Computed values

Within DFT-r2SCAN, AgCd3 (Fm-3m) is found to have an atomic volume of 19.8 A^3/atom. GaAl3P4 (Cm) was studied in r2SCAN+rVV10, where its atomic volume equals 20.4 A^3/atom. Within DFT-r2SCAN, NaYMg2Cd4Te8 (P-3m1) is found to have an atomic volume of 34.2 A^3/atom. Ta3V5N10 (Cmcm) was studied in DFT-r2SCAN, where its atomic volume equals 9.9 A^3/atom. GeSiAsP (R3m) was studied in r2SCAN+rVV10, where its atomic volume equals 22.3 A^3/atom. Within r2SCAN+U, AgCu4Ta3O12 (P-1) is found to have an atomic volume of 10.8 A^3/atom. Within DFT-r2SCAN, LuCuZnAs2 (Pnma) is found to have an atomic volume of 18.6 A^3/atom. Cu4GeO4 (I-4m2) was studied in r2SCAN+U, where its atomic volume equals 14.0 A^3/atom.